Simulation summary

glassy InGaZnO4, O atom (bonded to 1 In and 2 Ga; 2.91 Å from the defect) at interstitial H (charge -1; as H on metal; nearest metals In at 1.8 Å, In at 2.0 Å, Ga at 3.0 Å, Ga at 3.0 Å and In at 3.1 Å)
functional: HSE06 on r²SCAN geometries
remark: such values missed their lab check; a learned potential made the glass; usually not the lowest form at this charge; includes a lasting rearrangement of the glass
¹⁷O QCC (C_Q): 4.67 MHz

amorphous oxide with a metal composition of In:Ga:Zn = 1:3:2, O atom (bonded to 1 Ga and 3 Zn at 1.89 to 2.07 Å), sample 4, generated by quenching, no defect introduced
functional: r2SCAN meta-GGA
remark: such values missed their lab check; a learned potential made the glass
¹⁷O QCC (C_Q): -2.03 MHz
electric field gradient asymmetry parameter: 0.69

amorphous oxide with a metal composition of In:Ga:Zn = 5:1:3, O atom (bonded to 3 In and 1 Zn; 2.99 Å from the defect) at interstitial H (charge +1; as a hydroxyl; nearest metals Zn at 2.3 Å, Zn at 2.6 Å, In at 2.6 Å, In at 2.6 Å and Ga at 2.8 Å)
functional: r2SCAN meta-GGA
remark: such values missed their lab check; a learned potential made the glass; the sign means little, as η is near 1
¹⁷O QCC (C_Q): 1.69 MHz
electric field gradient asymmetry parameter: 0.95